First-principles data

compound  symmetry  method  remark  result
defect chalcopyrite Al2ZnTe4  -  HSE06  -  lattice thermal conductivity κa at 300 K (Boltzmann transport, HSE06 hybrid functional) 5.57 W m-1 K-1; HSE06 phonon thermal conductivity in the b direction at 300 K from Boltzmann transport theory 5.57 W m-1 K-1; phonon thermal conductivity along c at 300 K from Boltzmann transport calculations with the HSE06 hybrid functional 6.34 W m-1 K-1; κ-weighted median phonon MFP (HSE06, BTE, 300 K) 102.0 nm; average isotopically pure lattice thermal conductivity at 300 K (BTE, HSE06) 5.98 W m-1 K-1; 4ph share of the total scattering rate of heat-carrying phonons at 300 K (HSE06 phonon BTE) 8.6 %
Bi4CaO9  P2/c, No. 13  HSE06  -  lattice thermal conductivity κa at 300 K (Boltzmann transport, HSE06 hybrid functional) 1.35 W m-1 K-1; HSE06 phonon thermal conductivity in the b direction at 300 K from Boltzmann transport theory 1.29 W m-1 K-1; phonon thermal conductivity along c at 300 K from Boltzmann transport calculations with the HSE06 hybrid functional 1.73 W m-1 K-1; κ-weighted median phonon MFP (HSE06, BTE, 300 K) 16.0 nm; average isotopically pure lattice thermal conductivity at 300 K (BTE, HSE06) 1.45 W m-1 K-1; 4ph share of the total scattering rate of heat-carrying phonons at 300 K (HSE06 phonon BTE) 13.2 %
monoclinic V2O3  -  HSE06  without scattering by spins  lattice thermal conductivity κa at 300 K (Boltzmann transport, HSE06 hybrid functional) 22.49 W m-1 K-1; HSE06 phonon thermal conductivity in the b direction at 300 K from Boltzmann transport theory 20.89 W m-1 K-1; phonon thermal conductivity along c at 300 K from Boltzmann transport calculations with the HSE06 hybrid functional 23.40 W m-1 K-1; average isotopically pure lattice thermal conductivity at 300 K (BTE, HSE06) 22.05 W m-1 K-1; largest eigenvalue of the κl tensor at 300 K (HSE06 + BTE) 23.43 W m-1 K-1
triclinic Mg2B2O5  -  HSE06  -  lattice thermal conductivity κa at 300 K (Boltzmann transport, HSE06 hybrid functional) 10.04 W m-1 K-1; HSE06 phonon thermal conductivity in the b direction at 300 K from Boltzmann transport theory 9.12 W m-1 K-1; phonon thermal conductivity along c at 300 K from Boltzmann transport calculations with the HSE06 hybrid functional 8.99 W m-1 K-1; κ-weighted median phonon MFP (HSE06, BTE, 300 K) 28.2 nm; average isotopically pure lattice thermal conductivity at 300 K (BTE, HSE06) 9.63 W m-1 K-1; 4ph share of the total scattering rate of heat-carrying phonons at 300 K (HSE06 phonon BTE) 9.0 %
tapiolite Ta2FeO6  -  HSE06  without scattering by spins  lattice thermal conductivity κa at 300 K (Boltzmann transport, HSE06 hybrid functional) 6.19 W m-1 K-1; HSE06 phonon thermal conductivity in the b direction at 300 K from Boltzmann transport theory 6.19 W m-1 K-1; phonon thermal conductivity along c at 300 K from Boltzmann transport calculations with the HSE06 hybrid functional 5.13 W m-1 K-1; average isotopically pure lattice thermal conductivity at 300 K (BTE, HSE06) 5.85 W m-1 K-1; largest eigenvalue of the κl tensor at 300 K (HSE06 + BTE) 6.19 W m-1 K-1
ScBiSr2O6  P21/c, No. 14  HSE06  -  lattice thermal conductivity κa at 300 K (Boltzmann transport, HSE06 hybrid functional) 3.76 W m-1 K-1; HSE06 phonon thermal conductivity in the b direction at 300 K from Boltzmann transport theory 3.59 W m-1 K-1; phonon thermal conductivity along c at 300 K from Boltzmann transport calculations with the HSE06 hybrid functional 3.86 W m-1 K-1; κ-weighted median phonon MFP (HSE06, BTE, 300 K) 46.5 nm; average isotopically pure lattice thermal conductivity at 300 K (BTE, HSE06) 3.75 W m-1 K-1; 4ph share of the total scattering rate of heat-carrying phonons at 300 K (HSE06 phonon BTE) 8.1 %
V2YLaO8  I-4m2, No. 119  HSE06  -  lattice thermal conductivity κa at 300 K (Boltzmann transport, HSE06 hybrid functional) 4.82 W m-1 K-1; HSE06 phonon thermal conductivity in the b direction at 300 K from Boltzmann transport theory 4.82 W m-1 K-1; phonon thermal conductivity along c at 300 K from Boltzmann transport calculations with the HSE06 hybrid functional 6.78 W m-1 K-1; κ-weighted median phonon MFP (HSE06, BTE, 300 K) 22.6 nm; average isotopically pure lattice thermal conductivity at 300 K (BTE, HSE06) 5.48 W m-1 K-1; 4ph share of the total scattering rate of heat-carrying phonons at 300 K (HSE06 phonon BTE) 8.1 %
MgBeSi2P4  I-4  HSE06  -  lattice thermal conductivity κa at 300 K (Boltzmann transport, HSE06 hybrid functional) 37.58 W m-1 K-1; HSE06 phonon thermal conductivity in the b direction at 300 K from Boltzmann transport theory 37.58 W m-1 K-1; phonon thermal conductivity along c at 300 K from Boltzmann transport calculations with the HSE06 hybrid functional 38.73 W m-1 K-1; κ-weighted median phonon MFP (HSE06, BTE, 300 K) 219.5 nm; average isotopically pure lattice thermal conductivity at 300 K (BTE, HSE06) 39.08 W m-1 K-1; 4ph share of the total scattering rate of heat-carrying phonons at 300 K (HSE06 phonon BTE) 6.1 %
Zr3Y4O12  P-1, No. 2  HSE06  -  lattice thermal conductivity κa at 300 K (Boltzmann transport, HSE06 hybrid functional) 2.99 W m-1 K-1; HSE06 phonon thermal conductivity in the b direction at 300 K from Boltzmann transport theory 3.17 W m-1 K-1; phonon thermal conductivity along c at 300 K from Boltzmann transport calculations with the HSE06 hybrid functional 2.85 W m-1 K-1; κ-weighted median phonon MFP (HSE06, BTE, 300 K) 26.8 nm; average isotopically pure lattice thermal conductivity at 300 K (BTE, HSE06) 3.08 W m-1 K-1; 4ph share of the total scattering rate of heat-carrying phonons at 300 K (HSE06 phonon BTE) 15.2 %
CuGeAsSe  R3m, No. 160  HSE06  without scattering by electrons; metallic, and in good metals electrons carry most of the heat; the lattice part leaves out scattering by electrons, so may be too high  lattice thermal conductivity κa at 300 K (Boltzmann transport, HSE06 hybrid functional) 13.09 W m-1 K-1; HSE06 phonon thermal conductivity in the b direction at 300 K from Boltzmann transport theory 13.09 W m-1 K-1; phonon thermal conductivity along c at 300 K from Boltzmann transport calculations with the HSE06 hybrid functional 9.54 W m-1 K-1; average isotopically pure lattice thermal conductivity at 300 K (BTE, HSE06) 12.16 W m-1 K-1; largest eigenvalue of the κl tensor at 300 K (HSE06 + BTE) 13.09 W m-1 K-1
ZnAg2GeTe4  I-4, No. 82  HSE06  -  lattice thermal conductivity κa at 300 K (Boltzmann transport, HSE06 hybrid functional) 1.63 W m-1 K-1; HSE06 phonon thermal conductivity in the b direction at 300 K from Boltzmann transport theory 1.63 W m-1 K-1; phonon thermal conductivity along c at 300 K from Boltzmann transport calculations with the HSE06 hybrid functional 1.61 W m-1 K-1; κ-weighted median phonon MFP (HSE06, BTE, 300 K) 88.0 nm; average isotopically pure lattice thermal conductivity at 300 K (BTE, HSE06) 1.63 W m-1 K-1; 4ph share of the total scattering rate of heat-carrying phonons at 300 K (HSE06 phonon BTE) 20.5 %
delafossite AgScO2  R-3m  HSE06  -  lattice thermal conductivity κa at 300 K (Boltzmann transport, HSE06 hybrid functional) 21.70 W m-1 K-1; HSE06 phonon thermal conductivity in the b direction at 300 K from Boltzmann transport theory 21.70 W m-1 K-1; phonon thermal conductivity along c at 300 K from Boltzmann transport calculations with the HSE06 hybrid functional 31.96 W m-1 K-1; κ-weighted median phonon MFP (HSE06, BTE, 300 K) 58.3 nm; average isotopically pure lattice thermal conductivity at 300 K (BTE, HSE06) 25.29 W m-1 K-1; 4ph share of the total scattering rate of heat-carrying phonons at 300 K (HSE06 phonon BTE) 15.2 %
GaCuSeS  I212121, No. 24  HSE06  -  lattice thermal conductivity κa at 300 K (Boltzmann transport, HSE06 hybrid functional) 6.32 W m-1 K-1; HSE06 phonon thermal conductivity in the b direction at 300 K from Boltzmann transport theory 6.68 W m-1 K-1; phonon thermal conductivity along c at 300 K from Boltzmann transport calculations with the HSE06 hybrid functional 6.81 W m-1 K-1; κ-weighted median phonon MFP (HSE06, BTE, 300 K) 154.8 nm; average isotopically pure lattice thermal conductivity at 300 K (BTE, HSE06) 6.65 W m-1 K-1; 4ph share of the total scattering rate of heat-carrying phonons at 300 K (HSE06 phonon BTE) 12.3 %
Cu2ZnGeTeS3  Cm  HSE06  -  lattice thermal conductivity κa at 300 K (Boltzmann transport, HSE06 hybrid functional) 6.61 W m-1 K-1; HSE06 phonon thermal conductivity in the b direction at 300 K from Boltzmann transport theory 5.33 W m-1 K-1; phonon thermal conductivity along c at 300 K from Boltzmann transport calculations with the HSE06 hybrid functional 5.98 W m-1 K-1; κ-weighted median phonon MFP (HSE06, BTE, 300 K) 131.6 nm; average isotopically pure lattice thermal conductivity at 300 K (BTE, HSE06) 5.97 W m-1 K-1; 4ph share of the total scattering rate of heat-carrying phonons at 300 K (HSE06 phonon BTE) 13.8 %
Cd7CaO8  P-6m2, No. 187  HSE06  -  lattice thermal conductivity κa at 300 K (Boltzmann transport, HSE06 hybrid functional) 8.75 W m-1 K-1; HSE06 phonon thermal conductivity in the b direction at 300 K from Boltzmann transport theory 8.75 W m-1 K-1; phonon thermal conductivity along c at 300 K from Boltzmann transport calculations with the HSE06 hybrid functional 17.26 W m-1 K-1; κ-weighted median phonon MFP (HSE06, BTE, 300 K) 122.8 nm; average isotopically pure lattice thermal conductivity at 300 K (BTE, HSE06) 11.79 W m-1 K-1; 4ph share of the total scattering rate of heat-carrying phonons at 300 K (HSE06 phonon BTE) 13.0 %
ordered In0.5Ga0.5F3  R-3, No. 148  HSE06  -  lattice thermal conductivity κa at 300 K (Boltzmann transport, HSE06 hybrid functional) 3.56 W m-1 K-1; HSE06 phonon thermal conductivity in the b direction at 300 K from Boltzmann transport theory 3.56 W m-1 K-1; phonon thermal conductivity along c at 300 K from Boltzmann transport calculations with the HSE06 hybrid functional 4.87 W m-1 K-1; κ-weighted median phonon MFP (HSE06, BTE, 300 K) 12.1 nm; average isotopically pure lattice thermal conductivity at 300 K (BTE, HSE06) 4.00 W m-1 K-1; 4ph share of the total scattering rate of heat-carrying phonons at 300 K (HSE06 phonon BTE) 15.4 %